PBEsol ΔSCF on r2SCAN+rVV10 geometries predicts that a surface Pd atom (bonded to 9 Pd, and to Zn of the adsorbate; level with the adsorbate-free surface's top heavy atom; one of 3 alike) beside the adsorbed product of the step ZnEt2 → ZnEt* + Et* on Pd(111) (clean surface) (coverage 0.95 per nm²) (remark: its lab check passed, but had no case like this; the product may have lower forms) has a Pd 3d5/2 BE (vs. E_F, one-point calibration to experiment) of 335.06 eV and an E_B(Pd 3d5/2) − E_B(substrate Pd 3d5/2) of -0.02 eV.